Calculated properties

reduced-density amorphous InGaZnO₄ (ρ = 5.24 g cm⁻³), O atom (neighbours Ga at 1.85 Å (which has 4 O), In at 2.06 Å (4 O), In at 2.10 Å (4 O); 2.82 Å from the defect) at an O vacancy holding one H (charge -1; as H on metal; the missing O was bonded to 1 In and 2 Zn; nearest metals In at 1.7 Å, Zn at 1.8 Å, Zn at 1.9 Å, Zn at 2.5 Å and Zn at 3.2 Å) by r2SCAN (remark: not checked against measurements; a learned potential made the glass; metals trap two of the electrons, and in HSE06 such forms are almost never as stable as charge +1; without the cell's charged background, about 0.2 eV higher per unit of positive charge; with the core hole its sign may differ) → O 1s BE shift (initial state only) vs. mean O BE of the defect-free film 0.18 eV, initial-state ΔBE(O 1s) vs. the same atom without the defect 0.32 eV